Computed values

formula; symmetry; functional; result
Ru2MgO6; P4_2/mnm; r2SCAN; "unsigned quadrupole coupling constant (QCC) of Ru 31.6 MHz; highest pure quadrupole resonance frequency of ruthenium 9.00 MHz"
Zn2Cu8Mg; Immm; r2SCAN; "unsigned quadrupole coupling constant (QCC) of Zn 12.1 MHz; highest pure quadrupole resonance frequency of zinc 3.51 MHz"
InHg6Na; Cmmm; r2SCAN; "unsigned quadrupole coupling constant (QCC) of In 39.4 MHz; highest pure quadrupole resonance frequency of indium 6.10 MHz"
C32H22As2N4O2; P-1; r2SCAN+rVV10; "unsigned quadrupole coupling constant (QCC) of O 7.79 MHz; highest pure quadrupole resonance frequency of oxygen 2.28 MHz"